DFT results

formula, case, functional, remark, result
Sc-substituted polar orthorhombic ZrO₂ with Sc on 6.25% of cation sites and 1.56% of the O sites vacant to compensate it, "at zero stress, single quasirandom Zr₃₀Sc₂O₆₃ supercell without domain walls, tensor axes: 1 long axis, 3 along P (P = 0 in fluorite)", DFT (r2SCAN), not checked against measurements, elastic constant C11 343 GPa; elastic constant C22 378 GPa; elastic constant C33 381 GPa; elastic constant C23 126 GPa; elastic constant C13 103 GPa; elastic constant C12 134 GPa
polar o-Hf₀.₅Zr₀.₅O₂ with 3.12% of the cations replaced by Ce, "at zero stress, single quasirandom Zr₁₆Hf₁₅CeO₆₄ supercell without domain walls, tensor axes: 1 long axis, 3 along P (P = 0 in fluorite)", r2SCAN+rVV10, not checked against measurements, elastic constant C11 387 GPa; elastic constant C22 399 GPa; elastic constant C33 385 GPa; elastic constant C23 131 GPa; elastic constant C13 116 GPa; elastic constant C12 152 GPa
Gd-substituted polar orthorhombic Hf₀.₅Zr₀.₅O₂ with Gd on 12.5% of cation sites and 3.12% of the O sites vacant to compensate it, "(111) film, -2% biaxial strain, Hf₁₄Zr₁₄Gd₄O₆₂ SQS cell, single domain, axis 1 = long axis, axis 3 ∥ P (fluorite reference)", DFT-PBEsol, not checked against measurements, elastic constant C11 361 GPa; elastic constant C22 378 GPa; elastic constant C33 379 GPa; elastic constant C23 141 GPa; elastic constant C13 136 GPa; elastic constant C12 158 GPa
"Al,Y-codoped polar orthorhombic (Pca2_1) ZrO₂ with Al on 3.12% and Y on 3.12% of the cation sites and compensating vacancies on 1.56% of the O sites", "at zero stress, single quasirandom Zr₃₀AlYO₆₃ supercell without domain walls, tensor axes: 1 long axis, 3 along P (P = 0 in fluorite)", DFT-PBEsol, not checked against measurements, elastic constant C11 324 GPa; elastic constant C22 363 GPa; elastic constant C33 360 GPa; elastic constant C23 124 GPa; elastic constant C13 102 GPa; elastic constant C12 131 GPa
Lu-doped wurtzite AlN with Lu on 8.33% of cation sites, "(0001) growth plane, +2% biaxial strain, one quasi-random Al₄₄Lu₄N₄₈ simulation cell, free of domain walls", r2SCAN+rVV10, not checked against measurements, elastic constant C11 337 GPa; elastic constant C12 118 GPa; elastic constant C13 113 GPa; elastic constant C33 280 GPa; elastic constant C44 121 GPa
wurtzite AlN with Mg on 8.33% of the cation sites and Ti on 8.33% of the cation sites, "(0001) film at -1% biaxial strain, one quasi-random Al40Mg4Ti4N48 cell, single domain", DFT-PBEsol, not checked against measurements, elastic constant C11 356 GPa; elastic constant C12 150 GPa; elastic constant C13 116 GPa; elastic constant C33 313 GPa; elastic constant C44 97 GPa
Ba-substituted polar orthorhombic Hf₀.₅Zr₀.₅O₂ with Ba on 6.25% of cation sites and 3.12% of the O sites vacant to compensate it, "(001) film, -2% biaxial strain, Hf₁₅Zr₁₅Ba₂O₆₂ SQS cell, single domain, axis 1 = long axis, axis 3 ∥ P (fluorite reference)", DFT (LDA), not checked against measurements, elastic constant C11 417 GPa; elastic constant C22 328 GPa; elastic constant C33 358 GPa; elastic constant C23 125 GPa; elastic constant C13 139 GPa; elastic constant C12 182 GPa
Y-doped wurtzite GaN with Y on 8.33% of cation sites, "(0001) growth plane, -1% biaxial strain, one quasi-random Ga₄₄Y₄N₄₈ simulation cell, free of domain walls", DFT (LDA), not checked against measurements, elastic constant C11 336 GPa; elastic constant C12 151 GPa; elastic constant C13 119 GPa; elastic constant C33 353 GPa; elastic constant C44 82 GPa
wurtzite Ga0.75Sc0.25N with O on 12.5% of the anion sites and compensating vacancies on 4.17% of the cation sites, "stress-free, one quasi-random Ga34Sc12N42O6 cell, single domain", DFT (LDA), not checked against measurements, elastic constant C11 273 GPa; elastic constant C12 136 GPa; elastic constant C13 109 GPa; elastic constant C33 238 GPa; elastic constant C44 74 GPa
Sc-doped wurtzite GaN with Sc on 41.7% of cation sites, "(0001) growth plane, -2% biaxial strain, one quasi-random Ga₂₈Sc₂₀N₄₈ simulation cell, free of domain walls", r2SCAN+rVV10, not checked against measurements, elastic constant C11 289 GPa; elastic constant C12 154 GPa; elastic constant C13 134 GPa; elastic constant C33 256 GPa; elastic constant C44 64 GPa
"polar orthorhombic Hf₀.₅Zr₀.₅O₂ (Pca2₁) with N on 6.25% of anion sites, charge-compensated by vacancies on 3.12% of O sites", "at zero stress, single quasirandom Hf₁₆Zr₁₆O₅₈N₄ supercell without domain walls, tensor axes: 1 long axis, 3 along P (P = 0 in fluorite)", DFT (r2SCAN), not checked against measurements, elastic constant C11 349 GPa; elastic constant C22 419 GPa; elastic constant C33 418 GPa; elastic constant C23 139 GPa; elastic constant C13 104 GPa; elastic constant C12 136 GPa
Cd-doped wurtzite ZnO with Cd on 8.33% of cation sites, "zero stress, one Zn₄₄Cd₄O₄₈ special quasirandom structure (SQS), single-domain", DFT (r2SCAN), not checked against measurements, elastic constant C11 201 GPa; elastic constant C12 126 GPa; elastic constant C13 112 GPa; elastic constant C33 208 GPa; elastic constant C44 36 GPa
Dy-doped wurtzite AlN with Dy on 33.3% of cation sites, "zero stress, one Al₃₂Dy₁₆N₄₈ special quasirandom structure (SQS), single-domain", DFT-PBEsol, not checked against measurements, elastic constant C11 244 GPa; elastic constant C12 129 GPa; elastic constant C13 120 GPa; elastic constant C33 216 GPa; elastic constant C44 71 GPa
wurtzite-structure AlN containing 12.5 at.% magnesium and 12.5 at.% tin relative to total cations, "zero stress, one Al₃₆Mg₆Sn₆N₄₈ special quasirandom structure (SQS), single-domain", DFT-PBEsol, not checked against measurements, elastic constant C11 323 GPa; elastic constant C12 125 GPa; elastic constant C13 101 GPa; elastic constant C33 294 GPa; elastic constant C44 93 GPa
"polar orthorhombic ZrO₂ (Pca2₁) with N on 3.12% of anion sites, charge-compensated by vacancies on 1.56% of O sites", "single-domain (001)-oriented film, +2% biaxial strain, Zr₃₂O₆₁N₂ supercell, axis 1 along the long axis, axis 3 along the polarization referenced to fluorite", r2SCAN+rVV10, not checked against measurements, elastic constant C11 269 GPa; elastic constant C22 359 GPa; elastic constant C33 355 GPa; elastic constant C23 112 GPa; elastic constant C13 79 GPa; elastic constant C12 83 GPa
Gd-substituted polar orthorhombic ZrO₂ with Gd on 6.25% of cation sites and 1.56% of the O sites vacant to compensate it, "(111) film, -1% biaxial strain, Zr₃₀Gd₂O₆₃ SQS cell, single domain, axis 1 = long axis, axis 3 ∥ P (fluorite reference)", DFT (LDA), not checked against measurements; the polar phase is strongly distorted, elastic constant C11 279 GPa; elastic constant C22 429 GPa; elastic constant C33 416 GPa; elastic constant C23 155 GPa; elastic constant C13 111 GPa; elastic constant C12 165 GPa